Simulation summary

Task: estimate the DD-PBE0 on HSE06 geometries result for a complex of nitrogen-site sulfur and aluminum-site zirconium in w-AlN (charge -1, spin 1/2, about C1 symmetry, nucleus: Al with 4 N at 1.83 to 1.91 Å, 3.12 Å from the atom with the most spin) (remark: the ground state is unsure).
Answer: ²⁷Al quadrupolar coupling constant -5.33 MHz and Voronoi spin population of the atom 0.001 electrons

Q: What does PBEsol on HSE06 geometries give for nickel at an interstitial site in alpha-Al2O3 (charge +1, spin 1/2, about Ci symmetry, nucleus: Al with 6 O at 1.83 to 2.03 Å, 2.81 Å from the atom with the most spin, mean of 2 alike)?
A: The ²⁷Al quadrupolar coupling constant is 1.90 MHz and the Voronoi spin population of the atom is -0.001 electrons.